First-principles data

r2SCAN meta-GGA gives HfTaSi (P4/nmm) a total magnetic moment per atom of 0.0 μB per atom.